Simulation summary

- Pt2SiGe in Pmc21: PBEsol calculated VBM–CBM gap 0.0 eV